- GaAs(110), with one OH on each top Ga and one H on each top As, C atom (in C6H18HfN3; bonded to 3 H and N; one of 6 alike) of the adsorbed product of the step O-H* + Hf(NMe2)4 → O-Hf(NMe2)3* + HNMe2, coverage 0.74 per nm²: r2SCAN+rVV10 (remark: the surface is metastable, as it has a lower form; the product may have lower forms) bond length C-H 1.10 Å, bond length C-N 1.45 Å, height above the adsorbate-free surface's top heavy atom 2.6 Å
- the reaction IrH(PF3)2* → IrH(PF3)* + PF3* on Al/Ir-terminated IrAl(110): optB88-vdW//rev-vdW-DF2 (remark: this method puts whole depositions too far uphill) reaction energy (each species adsorbed separately) -0.41 eV
- fluorinated α-Al2O3(0001), with 15.3 F per nm², reaction Al* + F* + HBr(g) → AlBr* + HF(g) at a top Al atom (originally bonded to 3 O and 3 F), 1.37 nm² cell: ωB97M-V//r2SCAN+rVV10 (remark: not checked against measurements) reaction energy of the ligand's uptake 1.33 eV
- rutile TiO2, (111) film clamped to the lattice of RuO2, space group C2/m, the ideal rutile cell's axes a ≤ b, single domain at 0 K and fixed strain: r2SCAN+rVV10 with PBEsol's Born charges and ε∞ (remark: this method missed its lab check; undoped rutile TiO2 comes out much too soft) permittivity between fields of ±1 MV/cm (normal to the film) 342, polarization induced by 1 MV/cm (normal to the film) 30.22 μC/cm², energy density stored at 1 MV/cm (normal to the film) 16.84 J/cm³
- gas-phase reaction [Ti(CF3)4]2 → 2 Ti(CF3)4: a collision-limit estimate on PBE0-D3(BJ) (remark: not checked against measurements; the functionals disagree widely; a species has a lower, rearranged form; at the collision or kT/h limit) log10 of an upper bound on the high-pressure rate constant in s⁻¹ (300 °C) 13.1, log10 of an upper bound on the high-pressure rate constant in s⁻¹ (400 °C) 13.1
- amorphous InGaZnO4 quenched at 3 K/ps, O atom (bonded to 1 In and 3 Zn; 3.22 Å from the defect) at interstitial H (charge -1; as H on metal; nearest metals Zn at 1.8 Å, In at 2.0 Å, Zn at 2.1 Å, Ga at 3.1 Å and Ga at 3.4 Å): r2SCAN (remark: such values missed their lab check; a learned potential made the glass; usually not the lowest form at this charge; includes a lasting rearrangement of the glass) quadrupole coupling C_Q of ¹⁷O -0.97 MHz, field-gradient asymmetry η 0.78
- dissociative ionization of gaseous Mo(CO)5(OH2) by electron impact to give Mo(CO)5 + H2O⁺ + 2 e⁻: ωB97M-V//ωB97X-D3(BJ) (remark: not checked against measurements) thermochemical threshold energy at 0 K 13.23 eV
- monoclinic hafnium oxide, pair made of a nitrogen interstitial and titanium at the hafnium position, energetically preferred configuration in each charge state: DD-r2SCAN (remark: not checked against measurements) relaxation volume (charge +2, Fermi level at the valence band top) -2.2 Å³, relaxation volume (charge +2, Fermi level at the conduction band bottom) 0.3 Å³